Calculations on Ni segregant at the N-terminated Rh(111)/TiN(111) coincidence interface (lowest-energy site, one solute atom per 1.00 nm², 16:13 surface unit cell match, twist angle 13.9°, TiN strain -0.4% and -0.4%) with r²SCAN (remark: an idealized interface, with no sites tried inside the TiN) yield a r_min(Ni–N) measured from the solute of 2.11 Å, a r_min(Ni–Rh) measured from the solute of 2.51 Å, a Bader charge of solute Ni of 0.45 e, an atomic magnetic moment of the Ni solute, Hirshfeld partitioning of 0.88 Bohr magnetons and a site volume of the Ni solute from Voronoi tessellation of 12.7 Å^3.